DFT results

Calculations on LiSi2N3 in Cmc21 with r2SCAN yield an IR intensity ratio I_max(770–1250 cm⁻¹)/I_total(full spectrum) of 21 %, an IR intensity of the strongest mode between 770 and 1250 cm⁻¹ of 1465 km/mol per formula unit and an integrated infrared intensity per unit volume over the 770–1250 cm⁻¹ region of 87.27 km/mol per Å³.